DFT results

According to r²SCAN+rVV10, C$_{32}$H$_{37}$BrO$_5$ (P1) has a shortest C–H distance of 1.08 Å, a shortest C–O distance of 1.21 Å, a NN C–C separation of 1.33 Å and a shortest C–Br distance of 1.90 Å.